| Formula | System | Theory | Remark | Result |
|---|---|---|---|---|
| Si(111):H (1 H per top Si) + 1.7 HF/nm² | recoil ejection of SiHF2 from the surface, one run with SiHF<sub>2</sub> recoiling as a unit at an initial 4.473 eV along the outward normal, bound to the surface by 1 Si–Si bond, its Si starting 0.65 Å below the uppermost atom, 1.15 nm² supercell at 0 K | r2SCAN molecular dynamics | - | gain in potential energy (at 14.8 fs) 0.63 eV; gain in potential energy (at 31.3 fs) 1.39 eV; gain in potential energy (at 50.8 fs) 2.25 eV; gain in potential energy (at 77.8 fs) 3.32 eV; gain in potential energy (at 115.3 fs) 3.77 eV |
| isolated neutral Cu–Pd atom pair | zero of energy at infinitely separated atoms, lowest electronic state obtained | scalar-relativistic LDA | not checked against measurements | interaction energy (2.2 Å apart) -2.354 eV |